With transition-state theory on rev-vdW-DF2//r2SCAN+rVV10, we obtain for (cyclopentadienyl)trimethoxohafnium adsorbed on a full inhibitor layer of aniline (bound by aniline → C6H6N* + ½ H2; 1.9 per nm²), less one molecule per cell, on bare Ru(0001) slab (1.57 nm² cell) (remark: not checked against measurements; with estimated vibrations) a Arrhenius activation energy of molecular desorption (250 °C) of 1.45 eV, a log10 of the rate constant of molecular desorption in s⁻¹ (150 °C) of 5.7, a log10 of the rate constant of molecular desorption in s⁻¹ (250 °C) of 9.1 and a log10 of the rate constant of molecular desorption in s⁻¹ (350 °C) of 11.3.
Calculations on tricarbonyl(trimethylenemethane)ruthenium adsorbed on a full inhibitor layer of acetic acid (bound by AcOH + OH* → C2H3O2* + H2O; 3.4 per nm²), less one molecule per cell, on a-SiO₂ with an OH site density of 4.1 sites/nm² (1.45 nm² cell) with transition-state theory on r2SCAN+rVV10 (remark: not checked against measurements; one patch of a glass that a learned potential made; the slab has a lower form; with estimated vibrations) yield a Arrhenius activation energy of molecular desorption (250 °C) of 0.54 eV, a log10 of the prefactor of molecular desorption in s⁻¹ (250 °C) of 17.6, a log10 of the rate constant of molecular desorption in s⁻¹ (150 °C) of 11.2 and a log10 of the rate constant of molecular desorption in s⁻¹ (250 °C) of 12.4.
Calculations on Hf(NO3)4 adsorbed on a full inhibitor layer of acetylacetone (enol) (bound by Hacac + NH2* → C5H7O2* + NH3; 3.4 per nm²), less one molecule per cell, on a-Si₃N₄ surface bearing 4.3 NH₂ groups and 4.3 NH groups per nm² (1.16 nm² cell) with transition-state theory on r2SCAN+rVV10 (remark: not checked against measurements; one patch of a glass that a learned potential made; the slab has a lower form; with estimated vibrations) yield a Arrhenius activation energy of molecular desorption (250 °C) of 1.65 eV, a log10 of the prefactor of molecular desorption in s⁻¹ (250 °C) of 20.5, a log10 of the rate constant of molecular desorption in s⁻¹ (150 °C) of 0.9, a log10 of the rate constant of molecular desorption in s⁻¹ (250 °C) of 4.7 and a log10 of the rate constant of molecular desorption in s⁻¹ (350 °C) of 7.2.
Calculations on phenylphosphonic acid adsorbed on bare W(110) (1.13 nm² cell) with transition-state theory on r2SCAN+rVV10 yield a Arrhenius activation energy of molecular desorption (250 °C) of 4.53 eV, a log10 of the prefactor of molecular desorption in s⁻¹ (250 °C) of 20.4, a log10 of the rate constant of molecular desorption in s⁻¹ (150 °C) of -33.6, a log10 of the rate constant of molecular desorption in s⁻¹ (250 °C) of -23.3, a log10 of the rate constant of molecular desorption in s⁻¹ (350 °C) of -16.3 and a log10 of the rate constant of molecular desorption in s⁻¹ (450 °C) of -11.3.
With transition-state theory on ωB97M-V//r2SCAN+rVV10, we obtain for (cyclopentadienyl)tris(dimethylamido)hafnium adsorbed on a full inhibitor layer of CF3COOH (bound by CF3COOH + OH* → C2O2F3* + H2O; 4.2 per nm²) on a-HfO₂ with an OH site density of 6.7 sites/nm² (1.19 nm² cell) (remark: not checked against measurements; one patch of a glass that a learned potential made; with estimated vibrations) a Arrhenius activation energy of molecular desorption (250 °C) of 0.68 eV, a log10 of the rate constant of molecular desorption in s⁻¹ (150 °C) of 11.0 and a log10 of the rate constant of molecular desorption in s⁻¹ (250 °C) of 12.6.
Calculations on MoOCl4 adsorbed on amorphous Al2O3 with 7.2 OH per nm² (1.11 nm² cell) with transition-state theory on optB88-vdW//r2SCAN+rVV10 (remark: not checked against measurements; includes a surface proton's move; one patch of a glass that a learned potential made; the slab has a lower form) yield a Arrhenius activation energy of molecular desorption (250 °C) of 1.40 eV, a log10 of the rate constant of molecular desorption in s⁻¹ (150 °C) of 1.1, a log10 of the rate constant of molecular desorption in s⁻¹ (250 °C) of 4.3, a log10 of the rate constant of molecular desorption in s⁻¹ (350 °C) of 6.4 and a log10 of the rate constant of molecular desorption in s⁻¹ (450 °C) of 8.0.